First-principles data

We ran OFR2 on ZnTl2Cl2 (I4/mmm) and found that its average electron effective mass is 0.35 m_0.

We ran MS2 on NaTaF6 (Fm-3m) (remark: doubtful) and found that its average electron effective mass is 7.81 m_0.

When BrI2PZn3 (Pm) is calculated with r²SCAN, the average electron effective mass is 0.23 m_0.

When Ca4MgO5 (I4/m) is calculated with LDA (remark: doubtful), the average electron effective mass is 0.61 m_0.

When Sr4PbSe5 (I4/m) is calculated with SOGGA11, the average electron effective mass is 0.41 m_0.

When BeCdSe2 (I-42d) is calculated with r²SCAN, the average electron effective mass is 0.18 m_0.

We ran r²SCAN on CsScTe2 (P63/mmc) and found that its average electron effective mass is 0.61 m_0.

We ran LDA on ordered Ba0.5Sr1.5MgSbAs (Cm) and found that its average electron effective mass is 0.33 m_0.

When Cl2HfTe (R3m) is calculated with PBEsol+D3(BJ)+SOC, the average electron effective mass is 0.50 m_0.

When ordered WS0.5Te0.5Se (Cm) is calculated with optB88-vdW, the average electron effective mass is 0.66 m_0.

We ran r²SCAN+D3(BJ) on LuTiNO2 (I212121) and found that its average electron effective mass is 0.76 m_0.

When In2GaAlSbP3 (P1) is calculated with r²SCAN, the average electron effective mass is 0.13 m_0.

When ordered Sc0.25Ga0.5Al0.25N (Amm2) is calculated with r²SCAN, the average electron effective mass is 0.26 m_0.

We ran r²SCAN+SOC on H6LiMgRh (F-43m) and found that its average electron effective mass is 0.49 m_0.

When ordered In0.8Al0.2As (R3m) is calculated with r²SCAN, the average electron effective mass is 0.03 m_0.

When CdO4Rb2Zn2 (C2/m) is calculated with mTASK, the average electron effective mass is 0.44 m_0.

When CaSc2O4 (Fd-3m) is calculated with r²SCAN+D3(BJ), the average electron effective mass is 0.87 m_0.

When CdSnO3 (cadmium metastannate) (C2/m) is calculated with rVV10, the average electron effective mass is 0.17 m_0.

We ran GGA-PBEsol on CaFeOSe (P21) (remark: doubtful) and found that its average electron effective mass is 4.51 m_0.

When LiS8Y5 (I-4) is calculated with r²SCAN+SOC, the average electron effective mass is 0.68 m_0.

We ran r²SCAN on ordered In0.4Al0.6As0.4Sb0.6 (R3m) and found that its average electron effective mass is 0.06 m_0.

We ran HSE on BeCu2SiTe4 (I-42m) and found that its average electron effective mass is 0.26 m_0.

When Cs2F5Ni (P4/mmm) is calculated with GGA-PBEsol (remark: doubtful), the average electron effective mass is 6.40 m_0.

When BrCa2LiO2 (R-3m) is calculated with GGA-PBEsol, the average electron effective mass is 0.49 m_0.